First-principles data

When ordered Ta$_{0.75}$Nb$_{0.25}$B (Pm-3m) is calculated with r2SCAN meta-GGA, the average volume per atom is 12.1 Å^3/atom.
We ran r2SCAN meta-GGA on ordered Zr$_{0.5}$Ti$_{0.5}$CuSi$_{2}$ (P4mm) and found that its DOS within ~0.4 eV of E$_{F}$ is 0.386 states/eV per atom.
When Al-site Au (Au$_{\mathrm{Al}}$) in AlSb (F-43m) (1/27 substitution) is calculated with DFT-LDA (remark: doubtful: it includes the strain energy of another functional's geometry), the ΔE$_{sub}$ is 1.74 eV.
We ran HSEsol on Mo$_{6}$NbTa$_{2}$W$_{3}$ (001) (Immm) (slab thickness = 20.1 Å) and found that its workfunction is 4.72 eV.
When Br$_{10}$CoY$_{6}$ (P-1) is calculated with r2SCAN+rVV10, the highest spin moment of any atom is 0.388 Bohr magnetons.
We ran HSE06 hybrid DFT on As-site Bi (Bi$_{\mathrm{As}}$) in famatinite-type AsCu$_{3}$Se$_{4}$ (1/4 substitution) and found that its DOS within ~0.4 eV of E$_{F}$ is 0.123 states/eV per atom.
We ran HISS+SOC on HfIn$_{2}$O$_{5}$ (001) (Cmcm) (slab thickness = 16.1 Å) (remark: doubtful: it includes the strain energy of another functional's geometry) and found that its specific surface energy is 1.19 J m⁻².
We ran evGW0@r2SCAN on Br$_{3}$CsMg (10-10) (P6$_{3}$/mmc) (slab thickness = 6.5 Å) (remark: doubtful) and found that its theoretical E$_{g}$ (direct) is 7.685 eV.
When AgPd$_{2}$V (110) (P4/mmm) (slab thickness = 5.9 Å) is calculated with HSE06 hybrid DFT, the workfunction is 4.45 eV.
When a sheet of Sc3CF3 (R-3) (1 layer) is calculated with optB88-vdW, the workfunction is 3.85 eV.
When ClMnO$_{3}$Sr$_{2}$ (100) (P4/nmm) (slab thickness = 3.9 Å) is calculated with DFT-LDA (remark: doubtful: it includes the strain energy of another functional's geometry), the specific surface energy is 0.99 J m⁻².
We ran PET-OMat-S (machine-learned potential) on Pd$_{12}$V$_{2}$W (I4/m) and found that its bulk modulus B$_{0}$ is 184 GPa.
We ran r2SCAN meta-GGA on MoSe$_{4}$Ta$_{2}$Te$_{2}$ (P3m1) and found that its DOS within ~0.4 eV of E$_{F}$ is 0.566 states/eV per atom.
We ran r2SCAN+rVV10 on ordered ZnTe$_{0.5}$Se$_{0.5}$ (P4mm) and found that its bulk modulus B$_{0}$ is 25 GPa.
When O-site C (C$_{\mathrm{O}}$) in zircon-type O$_{4}$SiZr (1/24 substitution) is calculated with MACE-MPA-0+D3(BJ) (machine-learned potential), the ΔE$_{sub}$ is 7.90 eV.
When a neutral missing N atom (v$_{\mathrm{N}}$) (site 1 of 3) in CN$_{6}$Zr$_{7}$ (C2/m) (supercell size: 42 atoms) is calculated with r2SCAN meta-GGA, the DOS within ~0.4 eV of E$_{F}$ is 0.311 states/eV per atom.